Simulation summary

MS1 gives a Pb2SnSTe2(11-20) slab (P3m1) (8.8 Å film) (remark: doubtful: it includes the strain energy of another functional's geometry) a surface energy σ of 0.20 J/m².
HSE12s predicts that the (100) surface of Pd2AsTe (P21/c) (8.1 Å film) has a theoretical band gap of 0.00 eV.
r2SCAN+D3(BJ) gives Y2O2BrI (P4mm) (remark: doubtful) a directional harmonic mean hole mass ⟨1/m_h*⟩⁻¹ of 0.728 m_e.
DFT-HSE06 predicts that ordered Zr2.5Ti0.5Pd5 (I4mm) has a theoretical band gap of 0.00 eV.